DFT results

1. Al5PSb4 (Imm2): PBEsol (remark: doubtful) average high-frequency dielectric constant 11.45, directionally averaged lattice thermal conductivity κL at 300 K 20.29 W/m-K, average κL at 300 K (isotopically pure) 20.55 W/m-K, n∞ (orientational average) 3.384
2. TaRh2B4 (Immm): HSE06 volume 9.4 Å³ per atom
3. In₄SbN₃ (Pm3̄m, no. 221): HSE06 (remark: doubtful: the k-mesh, or the interpolation on it, may be too coarse) DOS within ~0.2 eV of EF 0.224 states/eV per atom
4. MnRh₂Ga (Fm3̄m, no. 225): PBEsol volume 13.3 Å³ per atom
5. CoMn (P4/mmm, no. 123): PBEsol (remark: doubtful: it relaxed to a cell whose proportions differ from the given one's by over 8%) net spin moment 0.00 μB per atom
6. xenotime-type LuPO₄, uniaxial strain ε = +3% along [001]: PET-OMat-S (machine-learned potential) strain energy per atom 9.025 meV/atom, uniaxial stress (+ tensile, − compressive) 7.985 GPa
7. KAgF6 (R-3m): r2SCAN c-axis length 7.164 Å, mass density 3.646 g/cm³, mean nearest-neighbor separation 2.013 Å, shortest Ag–neighbor distance in the first coordination shell 1.891 Å, largest Ag–ligand distance in the first coordination shell 1.891 Å
8. Bi4P2S3 (P-3m1): rVV10 ΔHf -0.22 eV atom⁻¹
9. KMgSbCl₆ (P312, no. 149): HSE06 calculated minimum direct energy gap 4.375 eV
10. Ga₄BAs₅ (I4̄m2, no. 119): AM05 (remark: doubtful: it includes the strain energy of another functional's geometry) ΔHf -0.16 eV atom⁻¹
11. NaLi₂Se₈S (Imm2, no. 44): PBEsol volume 22.1 Å³ per atom
12. HgAg₂SiTe₄ (I4̄2m, no. 121): PET-OMat-S+D3(BJ) (machine-learned potential) lowest ω_opt(Γ) (< 0 if imaginary) 17.20 cm-1, directionally averaged lattice thermal conductivity κL at 300 K 0.462 W/m-K, lattice thermal conductivity κ⊥ (normal to c) at 300 K 0.463 W/m-K, phonon thermal conductivity along the c-axis at 300 K 0.460 W/m-K, average κL at 300 K (isotopically pure) 0.463 W/m-K